interstitial H near the interface of Si3N4 on the polar faces of GaN, 2.3 Å into the GaN from interface 1, the Ga face, (0001), of GaN against Si3N4, bonded to 1 N at charge +1, bonded to 2 Ga at charge -1 | HSE06 hybrid DFT (remark: one site in one model; one charge is only metastable; this method missed its lab check) | transition level above valence band of GaN (+1/0): 3.76 eV | transition level below conduction band of GaN (+1/0): -0.55 eV | transition level above valence band of amorphous Si3N4 (+1/0): 3.22 eV | transition level below conduction band of amorphous Si3N4 (+1/0): 1.23 eV